Computed values

Crystal, Symmetry, System, Functional, Remark, top zone-centre optical mode [cm⁻¹]
Ti2Pt2Au2InAl, "P-4m2, #115", on the lattice of Ti2Pt2Cu2InAl, r2SCAN, without LO-TO splitting, 328
ordered CdS0.2Te0.8, "I-4, #82", -, r2SCAN, without LO-TO splitting, 252